Simulation summary

ScAgCuGa [F-43m] | DFT (PBEsol) | bulk modulus B0: 112 GPa
LaScAl4 [F-43m], superlattice, 1/1 stacking | r2SCAN meta-GGA | bulk modulus B0: 78 GPa
Pd2NiPtSi2 [Pmm2], superlattice, 3/3 stacking | MACE-MPA-0 (machine-learned potential) | bulk modulus B0: 177 GPa
Mn2Cu5Ni5 [Pmm2], 1 + 1 superlattice | MACE-MPA-0 (machine-learned potential) (remark: not the ground state) | bulk modulus B0: 142 GPa
Au2InSn [P-6m2], superlattice, 3/3 stacking | PET-OMAD-S (machine-learned potential) | bulk modulus B0: 84 GPa
Ti2In [Cmcm] | PET-OMat-S (machine-learned potential) | bulk modulus B0: 100 GPa
Mg2YAg [F-43m] | PET-OMAD-S (machine-learned potential) | bulk modulus B0: 52 GPa
InBiTeSe [P3m1], superlattice, 3/3 stacking | DFT (PBEsol) | bulk modulus B0: 40 GPa
Cd2ZnHgS4 [Pm], superlattice, 1/1 stacking | Stillinger-Weber (force field) | bulk modulus B0: 66 GPa
CoCuPtAl2 [Pmn21], superlattice, 2/2 stacking | PET-OMat-S (machine-learned potential) | bulk modulus B0: 147 GPa
NbSeSH [R3m], superlattice, 1/1 stacking | rev-vdW-DF2 | bulk modulus B0: 59 GPa
Mo2W2Ir2PtAg [Pm], superlattice, 2/2 stacking | SevenNet-0 (machine-learned potential) | bulk modulus B0: 307 GPa
Fe2Pd4CuAg [P4/mmm], superlattice, 1/1 stacking | MACE-MPA-0 (machine-learned potential) | bulk modulus B0: 143 GPa
Pd2AlGa [P4/mmm], superlattice, 1/1 stacking | r2SCAN meta-GGA | bulk modulus B0: 163 GPa
FeNi4 [I4/m] | SevenNet-l3i5 (machine-learned potential) | bulk modulus B0: 173 GPa
MoPd2 [I4/mmm] | DFT (PBEsol) | bulk modulus B0: 233 GPa
CuGeAsTe [R3m] | PET-OMat-S (machine-learned potential) | bulk modulus B0: 56 GPa
Ni3Au [C2/m] | MACE-MPA-0 (machine-learned potential) | bulk modulus B0: 166 GPa
HfZrNi2Au2Si4 [P-4m2], superlattice, 1/1 stacking | PET-OMat-S (machine-learned potential) | bulk modulus B0: 155 GPa
Mo2RhCo [I4/mmm] | DFT (PBEsol) | bulk modulus B0: 288 GPa
Cr8InGa [P4/m], superlattice, 1/1 stacking | PET-OMat-S (machine-learned potential) (remark: not the ground state) | bulk modulus B0: 190 GPa
CsBaSb [P63/mmc] | HSE06 hybrid DFT | bulk modulus B0: 22 GPa
Cu6TiIn [P21/m], superlattice, 2/2 stacking | PET-OMAD-S (machine-learned potential) | bulk modulus B0: 134 GPa
InB2 [P6/mmm] | DFT-LDA | bulk modulus B0: 129 GPa
HfZrRu2N4 [P2/m] | PET-MAD-S 1.6 (machine-learned potential) | bulk modulus B0: 283 GPa
Co2Al2Ga [P-3m1] | SevenNet-l3i5 (machine-learned potential) | bulk modulus B0: 153 GPa
Sc2CoNiZn2 [Pmma], 1 + 1 superlattice | MACE-MPA-0 (machine-learned potential) | bulk modulus B0: 105 GPa
Zr2Ge [I4/mcm] | DFT (PBEsol) | bulk modulus B0: 130 GPa
Fe2RbSe2 [I4/mmm] | PET-OMat-S (machine-learned potential) | bulk modulus B0: 22 GPa
CuInSeS [Pmm2], superlattice, 1/1 stacking | DFT-LDA | bulk modulus B0: 75 GPa
BaSrMg6Ag4 [Pmmm], superlattice, 1/1 stacking | PET-OMat-S (machine-learned potential) | bulk modulus B0: 36 GPa
AlGaSnBi2 [P4/nmm], superlattice, 1/1 stacking | PET-OMAD-S (machine-learned potential) | bulk modulus B0: 50 GPa